Computed values

Compound; System; Theory; Remark; Cumulative average reaction energy up to this coverage, starting from zero [eV]
initially bare Si(100), with buckled dimers (p(2×2)), after adsorbing 1.7 Cl per nm²; reaction Cl(g) → Cl(surface), 1.18 nm² cell; RPBE//r2SCAN+rVV10; r2SCAN+rVV10 missed its lab check on metals; -3.67